Calculated properties

| Compound | Case | Theory | Remark | Indium 3d5/2 core-electron binding energy shift (ΔCEBE) from the same level in the substrate [eV] |
|---|---|---|---|---|
| hydroxylated (111) surface of bixbyite-type In2O3 with a bridging OH coverage of 3.4 nm⁻² | surface In atom (bonded to 5 O; 1.5 Å below the adsorbate-free surface's top heavy atom) beside the adsorbed product of the step O-InMe2* + H2O → O-InMe(OH)* + CH4 (earlier: InMe3 binds at O-H and loses Me as CH4), adsorbate coverage of 0.56 per nm² | HSE06 ΔSCF on r2SCAN+rVV10 geometries | its lab check passed, but had no case like this; the product may have lower forms | 0.55 |